Calculated properties

Pb<sub>23</sub>TiSn<sub>8</sub>Te<sub>32</sub> [Cm] | r2SCAN+rVV10 | ρ 7.63 g/cm3 | ΔE vs. competing phases 21 meV atom⁻¹ | cohesive energy of the solid 3.31 eV per atom